Calculated properties

[rev-vdW-DF2] amorphous SiO2 with 4.1 OH per nm², band of the bend of OH bonded to Si (the highest in wavenumber of 3 such; one mode per cell) at the reacting site after the step (O)2Hf(NEtMe)2* + H2O → (O)2Hf(NEtMe)(OH)* + HNEtMe (earlier: Hf(NEtMe)4 binds at O-H and loses NEtMe as HNEtMe, then the grafted group loses NEtMe as HNEtMe to another O-H), 1.5 nm² cell (remark: such values missed their lab check in r2SCAN+rVV10; one small patch, and a learned potential made the glass; the product may have lower forms): harmonic wavenumber = 1122 cm-1